Calculated properties

1. InZn2AgTe4 (#121): r²SCAN minimum frequency of the Γ-point optical and cell-doubling zone-boundary phonons (r2SCAN) 33 cm^-1
2. SnZnCuAgTe4 (#82): r²SCAN minimum frequency of the Γ-point optical and cell-doubling zone-boundary phonons (r2SCAN) 30 cm^-1
3. InYS3 (#19), element: In: r²SCAN minimum frequency of the Γ-point optical and cell-doubling zone-boundary phonons (r2SCAN) 39 cm^-1
4. AlInZnO4 (#63): r²SCAN minimum frequency of the Γ-point optical and cell-doubling zone-boundary phonons (r2SCAN) 67 cm^-1
5. CdAg2O4 (#141): r²SCAN minimum frequency of the Γ-point optical and cell-doubling zone-boundary phonons (r2SCAN) 21 cm^-1
6. GaInZn2O5 (#194): r²SCAN minimum frequency of the Γ-point optical and cell-doubling zone-boundary phonons (r2SCAN) 21 cm^-1
7. ScCu2Te3 (#12): r²SCAN minimum frequency of the Γ-point optical and cell-doubling zone-boundary phonons (r2SCAN) 21 cm^-1
8. CdTlF3 (#221), element: Tl: r²SCAN minimum frequency of the Γ-point optical and cell-doubling zone-boundary phonons (r2SCAN) -78 cm^-1